DFT-r2SCAN predicts that an indium atom occupying a boron lattice site in cubic BAs (charge state q = 0) has an In self-force constant (same in all directions) of 17.9 eV/Å².
DFT-HSE06 predicts that In on Si's site in 3C-SiC [F-43m] (charge -1) (remark: from a small supercell, whose images affect the defect strongly) has an In self-force constant (same in all directions) of 21.0 eV/Å².
DFT-HSE06 predicts that an indium atom occupying a hafnium lattice site in monoclinic HfO₂ [P2₁/c] (net charge -1 e) has an on-site force constant of In along the softest direction of 15.0 eV/Å², an In self-force constant in the principal direction of intermediate stiffness of 17.7 eV/Å² and an on-site IFC of In (stiffest axis) of 19.7 eV/Å².